Crystal, Symmetry, System, Functional, Absolute Seebeck coefficient S(T = 600 K) at doping level N = 1e+18 cm⁻³ [μV/K], Absolute Seebeck coefficient S(T = 600 K) at doping level N = 1e+19 cm⁻³ [μV/K], Absolute Seebeck coefficient S(T = 600 K) at doping level N = 1e+20 cm⁻³ [μV/K], Absolute Seebeck coefficient S(T = 600 K) at doping level N = 1e+21 cm⁻³ [μV/K]
Ba3SiS5, "Pnma, no. 62", free carriers (electrons), HSE06 with spin–orbit coupling, -635, -438, -253, -103